Computed values

We ran RPBE ΔSCF on r2SCAN+rVV10 geometries on a surface Ru atom (bonded to 9 Ru, and to S of the adsorbate; level with the adsorbate-free surface's top heavy atom; one of 2 alike) beside intact adsorbed SF4 on clean Ru(0001) (coverage 0.99 per nm²) (remark: its lab check passed, but had no case like this; at best metastable, as a reacted form is lower) and found that its EB(Ru 3d5/2) (EF = 0, calibrated to one experimental line) is 279.63 eV and its Ru 3d5/2 relative binding energy (substrate line set to zero) is -0.37 eV.